{"formula": "ordered AlP₀.₅As₀.₅", "sg": "P3m1, no. 156", "case": "-1.2% biaxial strain in the (11-20) plane", "xc": "DFT (PBEsol)", "calculated band gap E_g [eV]": 1.35}
{"formula": "rock-salt CaO", "sg": "Fm-3m, no. 225", "case": "+3.6% biaxial strain in the (001) plane", "xc": "hybrid DFT (HSE06)", "calculated band gap E_g [eV]": 5.04, "expt.": "unstrained CaO (Fm-3m): band gap 7.0 eV"}